## rhombohedral LaFeO<sub>3</sub>, 2.5 GPa
GGA-PBEsol results
calculated band gap E<sub>g</sub>: 0.0 eV

## Be<sub>2</sub>Cd<sub>2</sub>ZnHgS<sub>6</sub> in No. 8
HSE06 results
calculated band gap E<sub>g</sub>: 2.4 eV

## InGa2Sb3 in I-4m2
SCAN+rVV10 results
calculated band gap E<sub>g</sub>: 0.0 eV

## MgZnSi<sub>2</sub>Sb<sub>3</sub>P in No. 1, under uniaxial strain of -0.8% in the [001] direction
GGA-PBEsol results
calculated band gap E<sub>g</sub>: 0.5 eV

## BaHAt in No. 129
SCAN+rVV10 results
calculated band gap E<sub>g</sub>: 3.0 eV

## 1T-TiS<sub>2</sub> in No. 164, +2.4% [1-100]/[11-20] shear strain
LDA results
calculated band gap E<sub>g</sub>: 0.0 eV
experiment: unstrained TiS2 (CdI2 type, P-3m1): band gap = 0.3 eV (single crystal)

## D022 NbGa<sub>3</sub>, under uniaxial strain of -0.8% in the [001] direction
HSEsol results
calculated band gap E<sub>g</sub>: 0.0 eV

## RaIn<sub>2</sub>Br<sub>6</sub> (radium indium bromide) in No. 146
rVV10 results
calculated band gap E<sub>g</sub>: 2.1 eV